First-principles data

PbIr2Ge (Pmc21, no. 26); DFT (LDA) (remark: doubtful: it includes the strain energy of another functional's geometry); mixing energy relative to IrGe and IrPb in the Pnma structure 142.8 meV per atom
PbIr4Ge3 (Pm, no. 6); DFT-PBEsol (remark: doubtful: the cell and its end members may not have kept one structure); mixing energy relative to IrGe and IrPb in the Pnma structure 59.57 meV per atom